- SiGe (F-43m) with Mg on 1.56% of the Si sites (3.7×10²⁰ cm⁻³), ordered alloy, periodic array of neutral dopants, at the undoped r2SCAN lattice, no spin-orbit coupling: TASK on r2SCAN geometries (remark: not checked against measurements; its carriers are neither clearly free nor bound; the valence band edge is ill-defined) calculated mean in-gap impurity-band position ⟨EIB⟩ − E_VBM (minority spin) 0.07 eV, calculated minority-spin in-gap impurity band minimum (energy above the VBM) -0.02 eV, calculated minority-spin in-gap impurity band maximum above the valence band edge 0.22 eV, occupied fraction of the minority-spin impurity band in the gap 26 %, degree of localisation on Mg of the minority-spin impurity band in the gap 3 %, percentage of the dopant-induced minority-spin band in the gap residing on the atoms next to magnesium 29 %
- InAlP₂ (P-4m2) with 3.12% Si substitution for P (6.8×10²⁰ cm⁻³), ordered alloy, periodic array of neutral dopants, at the undoped r2SCAN lattice, no spin-orbit coupling: DFT (r2SCAN) (remark: not checked against measurements; its carriers are neither clearly free nor bound; the valence band edge is ill-defined) calculated mean in-gap impurity-band position ⟨EIB⟩ − E_VBM (minority spin) 0.30 eV, calculated minority-spin in-gap impurity band minimum (energy above the VBM) 0.15 eV, calculated minority-spin in-gap impurity band maximum above the valence band edge 0.48 eV, occupied fraction of the minority-spin impurity band in the gap 3 %, degree of localisation on Si of the minority-spin impurity band in the gap 18 %, percentage of the dopant-induced minority-spin band in the gap residing on the atoms next to silicon 27 %
- C2/m β-Ga₂O₃ with 4.17% Pb-for-Ga substitution (1.6×10²¹ dopants per cm³), periodic array of neutral dopants, site beside 6 O, at the undoped r2SCAN lattice, site symmetry m, no spin-orbit coupling: HSE06 on r2SCAN geometries (remark: not checked against measurements; another form is close in energy, and other methods may prefer it) calculated mean in-gap impurity-band position ⟨EIB⟩ − E_VBM (minority spin) 4.04 eV, calculated minority-spin in-gap impurity band minimum (energy above the VBM) 3.49 eV, calculated minority-spin in-gap impurity band maximum above the valence band edge 4.17 eV, occupied fraction of the minority-spin impurity band in the gap 0.0 %, degree of localisation on Pb of the minority-spin impurity band in the gap 39 %, percentage of the dopant-induced minority-spin band in the gap residing on the atoms next to lead 45 %
- BAs:O (F-43m, N_O = 5.7×10²⁰ cm⁻³, 1.56% of As sites), periodic array of neutral dopants, at the undoped r2SCAN lattice, site symmetry mm2, no spin-orbit coupling: DFT (r2SCAN) (remark: not checked against measurements; another form is close in energy, and other methods may prefer it) calculated mean in-gap impurity-band position ⟨EIB⟩ − E_VBM (minority spin) 1.15 eV, calculated minority-spin in-gap impurity band minimum (energy above the VBM) 0.90 eV, calculated minority-spin in-gap impurity band maximum above the valence band edge 1.27 eV, occupied fraction of the minority-spin impurity band in the gap 0.0 %, degree of localisation on O of the minority-spin impurity band in the gap 5 %, percentage of the dopant-induced minority-spin band in the gap residing on the atoms next to oxygen 40 %
- 4H-SiC (P63mc) doped with 7.6×10²⁰ cm⁻³ Mg (1.56% of the Si sublattice), periodic array of neutral dopants, site beside 4 C (quasi-cubic), at the undoped r2SCAN lattice, site symmetry 3m, no spin-orbit coupling: LAK on r2SCAN geometries (remark: not checked against measurements; another form is close in energy, and other methods may prefer it; the valence band edge is ill-defined) calculated mean in-gap impurity-band position ⟨EIB⟩ − E_VBM (minority spin) 0.31 eV, calculated minority-spin in-gap impurity band minimum (energy above the VBM) 0.05 eV, calculated minority-spin in-gap impurity band maximum above the valence band edge 0.54 eV, occupied fraction of the minority-spin impurity band in the gap 33 %, degree of localisation on Mg of the minority-spin impurity band in the gap 5 %, percentage of the dopant-induced minority-spin band in the gap residing on the atoms next to magnesium 44 %
- GaAlAs₂ in the P-4m2 structure with 12.5% C occupancy of the Ga sublattice (1.4×10²¹ cm⁻³), ordered alloy, periodic array of neutral dopants, at the undoped r2SCAN lattice, no spin-orbit coupling: HSE06 on r2SCAN geometries (remark: not checked against measurements; its carriers are neither clearly free nor bound) calculated mean in-gap impurity-band position ⟨EIB⟩ − E_VBM (minority spin) 1.61 eV, calculated minority-spin in-gap impurity band minimum (energy above the VBM) 0.89 eV, calculated minority-spin in-gap impurity band maximum above the valence band edge 1.73 eV, occupied fraction of the minority-spin impurity band in the gap 25 %, degree of localisation on C of the minority-spin impurity band in the gap 20 %, percentage of the dopant-induced minority-spin band in the gap residing on the atoms next to carbon 34 %
- aluminum-doped diamond (Fd-3m, 0.781% of C sites substituted, 1.4×10²¹ cm⁻³), periodic array of neutral dopants, at the undoped r2SCAN lattice, no spin-orbit coupling: HSE06 on r2SCAN geometries (remark: not checked against measurements; its carriers are neither clearly free nor bound; the valence band edge is ill-defined) calculated mean in-gap impurity-band position ⟨EIB⟩ − E_VBM (minority spin) 0.54 eV, calculated minority-spin in-gap impurity band minimum (energy above the VBM) 0.41 eV, calculated minority-spin in-gap impurity band maximum above the valence band edge 0.75 eV, occupied fraction of the minority-spin impurity band in the gap 56 %, degree of localisation on Al of the minority-spin impurity band in the gap 14 %, percentage of the dopant-induced minority-spin band in the gap residing on the atoms next to aluminum 34 %
- 3C-SiC (F-43m) with Be on 1.56% of the Si sites (7.6×10²⁰ cm⁻³), periodic array of neutral dopants, at the undoped r2SCAN lattice, site symmetry 3m, no spin-orbit coupling: LAK on r2SCAN geometries (remark: not checked against measurements; another form is close in energy, and other methods may prefer it) calculated mean in-gap impurity-band position ⟨EIB⟩ − E_VBM (minority spin) 0.85 eV, calculated minority-spin in-gap impurity band minimum (energy above the VBM) 0.70 eV, calculated minority-spin in-gap impurity band maximum above the valence band edge 1.01 eV, occupied fraction of the minority-spin impurity band in the gap 0.0 %, degree of localisation on Be of the minority-spin impurity band in the gap 7 %, percentage of the dopant-induced minority-spin band in the gap residing on the atoms next to beryllium 50 %
- GaP (F-43m) with O on 6.25% of the P sites (1.5×10²¹ cm⁻³), periodic array of neutral dopants, at the undoped r2SCAN lattice, no spin-orbit coupling: TASK on r2SCAN geometries (remark: not checked against measurements) calculated mean in-gap impurity-band position ⟨EIB⟩ − E_VBM (minority spin) 1.99 eV, calculated minority-spin in-gap impurity band minimum (energy above the VBM) 1.48 eV, calculated minority-spin in-gap impurity band maximum above the valence band edge 2.17 eV, occupied fraction of the minority-spin impurity band in the gap 9 %, degree of localisation on O of the minority-spin impurity band in the gap 8 %, percentage of the dopant-induced minority-spin band in the gap residing on the atoms next to oxygen 38 %